DFT results

r2SCAN+U gives CaCr2La2O12Ti2 [C2] a bulk elastic modulus of 190 GPa.
r2SCAN+U+rVV10 gives Cl6K3NaV [R-3c] a hull distance of 0.0 meV per atom and a ρ of 2.40 g/cm^3.
r²SCAN gives cubic perovskite O3PbTi a valence-band separation Ev1 − Ev2 of 1.01 eV.
r2SCAN+rVV10 predicts that HfK2PuSe4 [P2/m] has a calculated band gap with SOC of 0.00 eV.
r²SCAN predicts that Mg3ScZr3 [P6_3/m] has a width of the hyperbolic region of 0.00 eV and a mean imaginary part of the interband dielectric function from 800 to 2500 nm of 41.
HSE predicts that Tl3FeCl5 [I422] has a calculated min. direct gap of 3.41 eV and a calculated band gap with SOC of 3.31 eV.
r²SCAN predicts that CaO7Ti2Zn2 [Imm2] has a principal component of the electric field gradient at the calcium site of 1.41 ×10²¹ V/m², a Ca quadrupolar asymmetry parameter ηQ of 0.85, a magnitude of the Ca quadrupole coupling constant of 1.39 MHz, a frequency of the uppermost Ca NQR line of 0.276 MHz, a principal component of the electric field gradient at the zinc site of -4.66 ×10²¹ V/m² and a Zn quadrupolar asymmetry parameter ηQ of 0.96.
HSE gives Br5PRb2 [I4mm] a calculated min. direct gap of 3.36 eV and a calculated band gap with SOC of 3.03 eV.
r²SCAN gives NiPdPtZn [I-4m2] a bare intraband plasma frequency ħω_p of 5.57 eV, a smallest principal value of unscreened ħω_p of 5.28 eV, a −Re(ε)/Im(ε) at a wavelength of 633 nm of 0.13, a solar absorptivity of the opaque material of 35 %, a visible light transmittance of a 10 nm film of 17 % and a width of the hyperbolic region of 0.00 eV.
r2SCAN+U predicts that GaHfMoO6 [P4_2nm] has a mean atomic spin moment of molybdenum including its induced spin density of 1 μB.
r²SCAN gives HfZnAl4 [Cmmm] a second-order elastic constant C11 of 174 GPa, a second-order elastic constant C12 of 72.8 GPa, a second-order elastic constant C13 of 78.5 GPa, a second-order elastic constant C22 of 153 GPa, a second-order elastic constant C23 of 75.3 GPa and a second-order elastic constant C33 of 161 GPa.
r²SCAN predicts that CHf2 [P-3m1] has a L* of 67, a CIE a* of 10, a b* coordinate in CIELAB colour space of 5 and a CIELAB chroma C* of 11.